Computed values

According to r²SCAN, Ba3Pd4As4 (C2/m) has an As 4p orbital occupancy per atom of 4.0 and an As 4p-band center vs. EF (occupied states) of -2.98 eV.